Computed values

Compound & Symmetry & Theory & Result \\
\hline
Al2Cu2AgPt3 & Pmmm, No. 47 & r²SCAN & calculated band gap 0.00 eV \\
Cr3TiHf2C2 & P3m1, No. 156 & PET-OMat-S (machine-learned potential) & bulk modulus 148 GPa \\